Calculated properties

| compound | symmetry | system | method | remark | result |
|---|---|---|---|---|---|
| hydroxylated α-Al2O3(0001), with 15.3 bridging OH per nm² | - | band of the symmetric Al-O stretch of OH bonded to two Al and Ru (mixed with the Al-O stretch of O bonded to two Al and Ru; one mode per cell) at the reacting site after the step O-H* + RuCp2 → O-Ru(C5H5)* + CpH, 1.4 nm² cell | r2SCAN+rVV10 | such values missed their lab check in r2SCAN+rVV10; the product may have lower forms; less sure, as it couples to atoms that were held | harmonic wavenumber 646 cm-1 |
| non-crystalline Ga-Zn oxide of metal composition Ga:Zn = 1:2 | - | O atom (bonded to 1 Ga and 2 Zn; to 1 Ga and 3 Zn without the defect; 3.01 Å from the defect) at an O vacancy (charge +2; the missing O was bonded to 1 Ga and 3 Zn; nearest metals Zn at 2.5 Å, Zn at 2.7 Å, Zn at 2.8 Å, Zn at 2.9 Å and Ga at 3.0 Å) | r2SCAN meta-GGA | such values missed their lab check; a learned potential made the glass; includes a lasting rearrangement of the glass | quadrupole coupling C_Q of ¹⁷O 4.46 MHz; field-gradient asymmetry η 0.77 |
| La/Ta-codoped Hf$_{0.5}$Zr$_{0.5}$O$_{2}$ in the antipolar Pbca phase, 6.25 cation% La and 6.25 cation% Ta | - | in-plane lattice fixed to the polar phase's (001) plane at -2% biaxial strain, most stable orientation of this phase, one Hf$_{14}$Zr$_{14}$La$_{2}$Ta$_{2}$O$_{64}$ special quasirandom structure | r2SCAN meta-GGA | not checked against measurements | calculated band gap (counting any defect levels) 4.00 eV |
| 4H-silicon carbide | - | Cl incorporated on the C sublattice paired with Be incorporated on the Si sublattice, C at the h site, Si at the k site, total moment 0 μB for q = +1 and 1 μB for q = 0, metastable geometry for q = +1 | r2SCAN meta-GGA | depends on the cell's size; the carrier changes its orbital on the way; such barriers missed their lab check, and real ones can be far lower | Marcus capture barrier (electron capture at charge +1) 0.00 eV; classical capture barrier from the configuration-coordinate curves (hole capture at charge 0) 1.00 eV; Marcus capture barrier (hole capture at charge 0) 0.99 eV |
| BH$_{3}$(ad) on a Mo(110) slab preloaded with 2.3 acac ligands per nm² | - | 1.75 nm² cell, acac: acetylacetonate | RPBE//rev-vdW-DF2 | the same calculation in rev-vdW-DF2 missed its lab check on clean surfaces; the layer has a lower arrangement that the search missed | adsorption energy (negative if bound) -2.20 eV |
| monoclinic HfO$_{2}$(010) film with Mo(110) top and bottom electrodes and 5.6 × 10¹⁴ cm⁻² of extra oxygen | - | added Mg atom (bonded to 7 O at 2.02 to 2.48 Å; 3.2 Å into the monoclinic HfO2(010) from the electrode's outer plane) at Mg on Hf's site (3.2 Å into the monoclinic HfO2(010) from the electrode's outer plane) in a stack | LAK ΔSCF on r2SCAN geometries | atoms' shifts narrowly missed their lab check; one small model of the interface; the oxide's binding energies are probably too high | core-level Mg 2p binding energy (from the Fermi level, calibrated to one measured line) 50.14 eV |
| cubic gallium(III) arsenide | F$\bar{4}$3m, No. 216 | F_i at the 30° Ga-core Shockley partial, Burgers vector 1/6⟨112⟩, line along ⟨110⟩, glide plane (111), core structure: glide set, with its core atoms paired along the line, one defect per 16.0 Å of line | dielectric-dependent r2SCAN hybrid on r2SCAN geometries | the same calculation in r2SCAN missed its lab check in Si; includes the potential of a charged line, which depends on the cell | binding energy to the dislocation (positive if they attract, Fermi level at mid-gap, charge +1 at the core and -1 in the bulk) 1.73 eV |
| diamond(111), with one H on each top C atom | - | etch step (*C)3CH + NF2(g) → (*C)3C• + NHF2(g) (NF2• taking H), 0.88 nm² cell | HSE06-D3(BJ)//r2SCAN+rVV10 | its k-points omit Γ, so the gap may be too wide | lowest unoccupied level of the slab (after the step, with any gaseous product gone, relative to vacuum) -1.51 eV |
| amorphous In-Ga-Zn oxide (In:Ga:Zn = 5:1:3) | - | O atom (bonded to 1 Ga and 2 Zn; to 1 In, 1 Ga and 1 Zn without the defect; 2.71 Å from the defect) at interstitial H (charge -1; as a hydroxyl; nearest metals Zn at 2.3 Å, Zn at 2.4 Å, In at 2.5 Å, Zn at 2.7 Å and Ga at 2.8 Å) | r2SCAN meta-GGA | not checked against measurements; a learned potential made the glass; the structure isn't a minimum in HSE06; it may ionize in a larger cell; metals trap two of the electrons, and in HSE06 such forms are almost never as stable as charge +1; includes a lasting rearrangement of the glass; without the cell's charged background, about 0.2 eV higher per unit of positive charge; with the core hole its sign may differ | initial-state O 1s binding-energy shift (relative to its element's mean in the defect-free film) -0.69 eV; initial-state O 1s binding-energy shift (relative to the same atom without the defect) -0.31 eV |
| amorphous In-Ga-Zn oxide (In:Ga:Zn = 4:1:1) | - | O atom (bonded to 2 In and 1 Ga; 2.50 Å from the defect) at an O vacancy with one H 4.1 Å away (charge -1; as H on metal; the missing O was bonded to 3 In and 1 Ga; the metals nearest to the vacant site are In at 1.6 Å, In at 1.7 Å, In at 2.5 Å, In at 3.3 Å and In at 3.4 Å) | r2SCAN meta-GGA | such values missed their lab check; a learned potential made the glass; it may ionize in a larger cell; metals trap two of the electrons, and in HSE06 such forms are almost never as stable as charge +1 | quadrupole coupling C_Q of ¹⁷O 6.00 MHz; field-gradient asymmetry η 0.48 |
| bare hexagonal La2O3(0001) | - | surface O atom (bonded to H and 3 La; 0.5 Å above the adsorbate-free surface's top heavy atom) beside reacted HF (split into F (on La) and H (on O)), coverage 0.83 per nm² | PBEsol ΔSCF on r2SCAN+rVV10 geometries | its lab check passed, but had no case like this; the substrate's O line converged slowly; other products may be lower; a little less sure, as it converged slowly | core-level O 1s binding-energy shift (relative to the substrate's own line) 2.48 eV |
| undercoordinated In with one dangling bond, two bonds to As and one to O near the interface of HfO$_{2}$-capped, In-terminated InAs(001) | - | 0.3 Å into the InAs from interface 1, the upper cation-terminated (001) face of InAs against HfO2, total charge 0, reaction: among the atoms of In• + HF, a step that breaks As-In and F-H and forms As-H | LC-ωPBE | one path at one site in one model; the start was held apart, and is no minimum; the path dips below its start; not checked against measurements | reaction energy (final less initial state) -0.65 eV |